Simulation summary

PBEsol predicts that Cd4Hg2Se2TeS3 (C2) (at 2 GPa) has a frequency of the lowest Γ-point optical mode (negative values denote imaginary frequencies) of 14.57 cm^-1.